DFT results

Zn7Ga14Ge10N32 [Pm, #6] was studied in r2SCAN meta-GGA, where its formation energy per atom equals -0.44 eV/atom.
Within r2SCAN meta-GGA, cesium tetrafluoroaluminate [I4_1/a, #88] is found to have a formation energy per atom of -3.58 eV/atom.
Within r2SCAN+rVV10, monoclinic thallium gallium diselenide (spin-restricted) is found to have a formation energy per atom of -0.67 eV/atom.
Within r2SCAN meta-GGA, Be3B7N7Te3 [P-1, #2] is found to have a formation energy per atom of -1.06 eV/atom.
Within r2SCAN meta-GGA, Ag8Al7MoF32 [P-1, #2] is found to have a formation energy per atom of -2.85 eV/atom.
Zr2CuSi2PSe [P4/nmm, #129] was studied in r2SCAN+rVV10, where its formation energy per atom equals -0.99 eV/atom.
Within r2SCAN meta-GGA, MgNb2Se4 [Pbcn, #60] is found to have a formation energy per atom of -1.13 eV/atom.
NaLiBi2Se4 [R3m, #160] was studied in r2SCAN+rVV10, where its formation energy per atom equals -0.82 eV/atom.
La15MoO16Se4S8 [Pmm2, #25] was studied in r2SCANh, where its formation energy per atom equals -3.03 eV/atom.
Within r2SCANh, Ba32Ti7SiN32 [P1, #1] is found to have a formation energy per atom of -1.00 eV/atom.
Within r2SCAN+rVV10, Sr3Bi8CdO24 [P-31m] is found to have a formation energy per atom of -1.42 eV/atom.
AlCrV2O6 [R3, #146] was studied in HSE06 hybrid DFT, where its formation energy per atom equals -2.74 eV/atom.
Ir2(SO4)3 [P21/c] was studied in HSE06 hybrid DFT, where its formation energy per atom equals -1.07 eV/atom.
Within HSE06 hybrid DFT, Lu6Ge4O17 [P2/c] is found to have a formation energy per atom of -2.88 eV/atom.
Within PBE0, Ca16PbSi7O32 [Pm, #6] is found to have a formation energy per atom of -3.04 eV/atom.
Within r2SCAN meta-GGA, Pb2IrO4 [Pbam, #55] is found to have a formation energy per atom of -1.08 eV/atom.
Within r2SCAN meta-GGA, Y4Zr3N8 [P4_132, #213] is found to have a formation energy per atom of -1.87 eV/atom.
Within r2SCAN+U, Lu2Co(SO4)2(TeO3)2 [P-1, #2] is found to have a formation energy per atom of -2.12 eV/atom.
Within r2SCAN+U, AuV2O6 [P-1] is found to have a formation energy per atom of -1.79 eV/atom.
Ba2NiIrO6 [P-6m2, #187] was studied in r2SCAN+U, where its formation energy per atom equals -1.98 eV/atom.
Y3Ni2Sn3 [Cmcm, #63] was studied in r2SCAN meta-GGA, where its formation energy per atom equals -0.74 eV/atom.
SrCa3GeSi [Pmn2_1, #31] was studied in HSE06 hybrid DFT, where its formation energy per atom equals -0.56 eV/atom.
Within HSE06 hybrid DFT, InGa2O3N [Cc, #9] is found to have a formation energy per atom of -1.32 eV/atom.
Hg2NbVO6 [P1, #1] was studied in optB88-vdW, where its formation energy per atom equals -1.99 eV/atom.
chalcopyrite zinc tin nitride was studied in r2SCAN meta-GGA, where its formation energy per atom equals -0.08 eV/atom.
Within HSE06 hybrid DFT, Ca2GaAlO5 [Ima2] is found to have a formation energy per atom of -2.79 eV/atom.
Ba3Ga6O11(O2) [C2, #5] was studied in r2SCAN meta-GGA, where its formation energy per atom equals -2.29 eV/atom.
Within r2SCAN meta-GGA, Sr8CuCoFe6O24 [Pm-3m, #221] is found to have a formation energy per atom of -2.16 eV/atom.
Within r2SCAN meta-GGA, CaY3CuAu3Si4 [C2/m, #12] is found to have a formation energy per atom of -0.82 eV/atom.
In7Ga24IrO48 [P1, #1] was studied in HSE06 hybrid DFT, where its formation energy per atom equals -1.84 eV/atom.
Mg2AsBr [I-42d, #122] was studied in r2SCAN meta-GGA, where its formation energy per atom equals -0.97 eV/atom.
NbVO4 [Pbcn] was studied in HSE06 hybrid DFT, where its formation energy per atom equals -2.76 eV/atom.